LaO(IO3) in Pca21
functional: r2SCAN+D4
net magnetic moment μ: 0.00 μ_B/atom

Li7Pt4Bi4 in P-43m
functional: r2SCAN+rVV10
net magnetic moment μ: 0.00 μ_B/atom

Ca5Au2Te2 in R-3m
functional: r2SCAN+rVV10
calculated bandgap: 0.00 eV

NbNBr2 in P21/m
functional: r2SCAN+rVV10
average volume per atom: 23.1 Å³ per atom